Computed values

DD-r²SCANH with spin-orbit coupling run on rhombohedral O3Rb2Sn2 [R-3m] finished: excess of the least direct gap over the band gap by DD-r2SCANH = 0.00 eV
DD-r²SCANH with spin-orbit coupling run on cubic Cl6CuRb2Rh [Fm-3m] finished: excess of the least direct gap over the band gap by DD-r2SCANH = 0.52 eV
DD-r²SCANH with spin-orbit coupling run on tetragonal magnesium indium telluride [I-42m] finished: excess of the least direct gap over the band gap by DD-r2SCANH = 0.00 eV
DD-r²SCANH with spin-orbit coupling run on monoclinic Cs2S3TeZn3 [Cc] finished: excess of the least direct gap over the band gap by DD-r2SCANH = 0.00 eV
DD-r²SCANH with spin-orbit coupling run on double perovskite Ba2LiO6Re finished: excess of the least direct gap over the band gap by DD-r2SCANH = 0.05 eV
DD-r²SCANH with spin-orbit coupling run on monoclinic I6Pb2Pt [C2/m] finished: excess of the least direct gap over the band gap by DD-r2SCANH = 0.21 eV
DD-r²SCANH with spin-orbit coupling run on Ba(PF6)2 [P-421m] finished: excess of the least direct gap over the band gap by DD-r2SCANH = 0.01 eV
DD-r²SCANH with spin-orbit coupling run on monoclinic B3S4Se [P21/m] finished: excess of the least direct gap over the band gap by DD-r2SCANH = 0.04 eV